With GGA-PBE, we obtain for Pd3Pt2In6 in P4/mmm a bulk modulus of 106 GPa.